Computed values

monoclinic CdBi₂Te₂Se₂ [C2, monoclinic] by HSE06 → enthalpy of formation -0.26 eV per atom
half-Heusler HfCoBi by N12 → enthalpy of formation -0.41 eV per atom
monoclinic ordered Cu₅Sn₀.₅Ge₀.₅ [C2/m, monoclinic] by PET-MAD-S 1.6 (machine-learned potential) → enthalpy of formation 0.05 eV per atom
monoclinic AgTe₂S [Cm, monoclinic] by HSE06 → enthalpy of formation 0.08 eV per atom
monoclinic MoPtGe [P2₁/m, monoclinic] by HSE06 → enthalpy of formation -0.26 eV per atom
hexagonal WTi₄C₅ [P6̄m2, hexagonal] by optB86b-vdW → enthalpy of formation -0.26 eV per atom
monoclinic SnO₂ (tin dioxide) [C2/m, monoclinic] by WC → enthalpy of formation -1.58 eV per atom [experiment: SnO2 (cassiterite, P42/mnm): formation enthalpy -581 kJ/mol (298 K)]
orthorhombic ordered PbGe₀.₅Si₃.₅ [Imm2, orthorhombic] by r2SCAN → enthalpy of formation 0.23 eV per atom
tetragonal HfTiNbSn [P4mm, tetragonal] by r²SCAN+SOC → enthalpy of formation -0.28 eV per atom
orthorhombic ordered Ga₀.₆Al₀.₄As₀.₂P₀.₈ [Imm2, orthorhombic] by r2SCAN → enthalpy of formation -0.59 eV per atom
orthorhombic ordered Sn₀.₂₅Si₀.₂₅Ge₀.₅ [Pmc2₁, orthorhombic] by HSE06 → enthalpy of formation 0.07 eV per atom
tetragonal Lu₂Zr₂Ag [I4/mmm, tetragonal] by PBEsol → enthalpy of formation -0.09 eV per atom
tetragonal BaZn₂GeGa [I4mm, tetragonal] by HSE06 → enthalpy of formation -0.41 eV per atom
Ba2ZnCd3O6 [C2] by PBEsol → enthalpy of formation -1.65 eV per atom
orthorhombic MoPt₂Cu [Pmmm, orthorhombic] by r²SCAN+SOC → enthalpy of formation -0.22 eV per atom
CSi9 [Imm2] by r2SCAN → enthalpy of formation 0.11 eV per atom